Simulation summary

Task: estimate the DFT (LDA) result for hexagonal MoSeTe [P6$_3$mc, hexagonal].
Answer: hole effective mass (harmonic mean over directions) 1.100 mₑ